According to DFT (PBEsol), ordered In0.2Ga0.8P0.8Sb0.2 (space group Imm2, #44) (remark: without LO-TO splitting) has a highest zone-center phonon frequency of 371 cm-1. At the MACE-MPA-0 (machine-learned potential) level, Al2In4Sr3 (space group C2/m, #12) (remark: without LO-TO splitting) shows a highest zone-center phonon frequency of 231 cm-1. According to PET-OMAD-S (machine-learned potential), AlAg3La (space group I4mm, #107) (remark: doubtful: it relaxed to a cell whose proportions differ from the given one's by over 8%; without LO-TO splitting) has a highest zone-center phonon frequency of 297 cm-1. According to DFT (PBEsol), Zn5Pd6Fe (space group C2/m, #12) (remark: without LO-TO splitting) has a highest zone-center phonon frequency of 231 cm-1. According to MEAM (force field), Ni2FeMn (space group Pmmm, #47) (remark: not the ground state; without LO-TO splitting) has a highest zone-center phonon frequency of 270 cm-1. At the MACE-MPA-0 (machine-learned potential) level, Pb3S2Br2 (space group C2/m) (remark: without LO-TO splitting) shows a highest zone-center phonon frequency of 209 cm-1. At the MACE-MPA-0 (machine-learned potential) level, Ni2SrP2 (space group I4/mmm, #139) (remark: without LO-TO splitting) shows a highest zone-center phonon frequency of 288 cm-1. At the PET-OMAD-S (machine-learned potential) level, SnHf2 (space group I4/mmm, #139) (remark: without LO-TO splitting) shows a highest zone-center phonon frequency of 154 cm-1. According to DFT (PBEsol), ordered Sn0.8Ge0.2Se (space group I4, #79) (remark: without LO-TO splitting) has a highest zone-center phonon frequency of 137 cm-1. At the r2SCAN meta-GGA level, Sn6GaIn8 (space group R-3, #148) (remark: doubtful: it relaxed to a cell whose proportions differ from the given one's by over 8%; without LO-TO splitting) shows a highest zone-center phonon frequency of 148 cm-1. According to MACE-MPA-0 (machine-learned potential), Co3Ag2Cu2 (space group R3m) (remark: without LO-TO splitting) has a highest zone-center phonon frequency of 227 cm-1. According to SevenNet-0 (machine-learned potential), ZrPd2Ag (space group P4/mmm) (remark: without LO-TO splitting) has a highest zone-center phonon frequency of 187 cm-1. At the DFT (PBEsol) level, CoWZrSi2 (space group I-4m2, #119) (remark: without LO-TO splitting) shows a highest zone-center phonon frequency of 518 cm-1. At the DFT (PBEsol) level, Rh6ZrSc5 (space group Cmmm, #65) (remark: without LO-TO splitting) shows a highest zone-center phonon frequency of 304 cm-1. At the MACE-MPA-0 (machine-learned potential) level, Ge2Te2S (space group Cmc2_1, #36) (remark: without LO-TO splitting) shows a highest zone-center phonon frequency of 233 cm-1. At the MEAM (force field) level, Ca4Mg3 (space group R-3) (remark: without LO-TO splitting) shows a highest zone-center phonon frequency of 235 cm-1.